crystal, space group, system, theory, remark, result
Cu2Ho2O5, No. 33, -, DFT (r2SCAN), -, shear modulus 55 GPa; Young's modulus 146 GPa
CHfO4, No. 1, -, r²SCAN+rVV10, -, volume 12.5 Å³ per atom
Co5MgNi4Y2, No. 160, -, DFT (r2SCAN), the magnetic order is undecided, largest atomic moment 1.82 μB; magnetisation 0.60 T; size of the spin polarisation at Fermi level 57 %; lead of parallel spins over the best other order 1 meV per magnetic atom
CaHf2O12SrTa4, No. 47, -, r²SCANh, -, volume 12.5 Å³ per atom
Nb4O5, No. 137, -, DFT (r2SCAN), -, bulk modulus 247 GPa
Li2FeF4, P4/mmm, -, r²SCAN+U, -, largest atomic moment 3.47 μB; magnetisation 0.00 T; lead of parallel spins over the best other order -37 meV per magnetic atom
AlK3O17Si2Ta4, No. 12, -, DFT (r2SCAN), -, density 6.61 g/cm³; energy above competing phases 85 meV/atom; cohesive energy 6.49 eV/atom
Cu4MnSn, No. 216, (3 1 1) facet, DFT (r2SCAN), -, surface energy 1.48 J/m²
MgSiF6 (magnesium fluorosilicate), No. 148, "gap: HSE06, wavelength: 157, thickness: 500", r²SCAN with independent particles and HSE06's gap, -, spread of the onset of absorption between polarisations 0.01 eV; absorption coefficient at 157 nm 0.00 per μm; limiting solar efficiency of a film 500 nm thick 0.0 %; electronic permittivity by independent particles 1.85; Abbe number 156.2
F5Fe3O2, No. 14, -, hybrid DFT (HSE06), -, volume 11.7 Å³ per atom
BaMn2O14Si4Sr2, No. 5, -, r²SCAN+U, -, shear modulus 46 GPa; Young's modulus 121 GPa
Sb2Se5W, No. 1, -, r²SCAN+rVV10, -, volume 26.9 Å³ per atom
Be19Rh40Si21, No. 87, -, DFT (r2SCAN), -, volume 11.6 Å³ per atom
CaMn3O12Tc4, No. 204, -, r²SCAN+U, -, net magnetic moment 0.00 μB per atom
AuF7Ru, No. 12, -, r²SCAN+rVV10, -, calculated band gap 0.91 eV
BeCN2, Pc, -, DFT (r2SCAN), -, shear modulus 72 GPa; Young's modulus 176 GPa
AlMnPd, No. 123, -, DFT (r2SCAN), -, volume 14.6 Å³ per atom
LaF2 (lanthanum difluoride), No. 139, -, DFT (r2SCAN), -, shear modulus 28 GPa; Young's modulus 75 GPa
FeAl (iron monoaluminide), No. 11, (0 1 0) facet, DFT (r2SCAN), -, surface energy 1.66 J/m²
Th3P4-type As4Th3, -, NM calculation, r²SCAN+rVV10, -, volume 25.0 Å³ per atom
Al2SiO5, C2/c, (31-4) surface, DFT (r2SCAN), -, surface energy 1.56 J/m²
LaSiSr2, No. 63, -, DFT (r2SCAN), -, density 3.50 g/cm³; energy above competing phases 69 meV/atom; cohesive energy 3.40 eV/atom; states at Fermi level 0.75 per eV per atom
monoclinic niobium ditelluride, -, (2 0 -1) facet, r²SCAN+rVV10, -, work function 5.04 eV
Fe2O9W2, No. 36, -, hybrid DFT (HSE06), -, formation energy -1.94 eV per atom